[HSE06] Si dangling bond (backed by two O and one Si) with B in place of the Si near the interface of SiO2 on Si(001) (model 2), 0.9 Å into the a-SiO₂ from interface 1 (remark: one site in one model; the defect moves or rebonds away from this site; not checked against measurements): passivation reaction energy (negative if exothermic) exchanging atoms with α-rhombohedral B and Si (Fermi level at mid-gap of Si) = 0.44 eV